First-principles data

When gaseous Sn(GeH3)Cl3⁻ (doublet, anion of: trichloro(germyl)tin) is calculated with ωB97X-D3(BJ), the largest Cl-Sn-Ge angle is 99 degrees.